[r²SCAN+D4] Al7PSb6 [I-4m2, No. 119]: electron effective mass = 0.29 m_0
[PET-OMAD-S (machine-learned potential)] Li2PtO3 [C2/m, No. 12], uniaxial strain ∥ [100]: +0.75%: volume per atom = 9.3 Å3/atom